| Formula | System | Functional | Remark | E_seg at the most stable segregation site, relative to a substitutional site in bulk IrAl (negative if bound) [eV] |
|---|---|---|---|---|
| W substituting for Ir at the Σ5 (310)[001] symmetric tilt grain boundary in CsCl-type IrAl | one solute atom per 0.85 nm² | r2SCAN meta-GGA | not checked against measurements | -0.54 |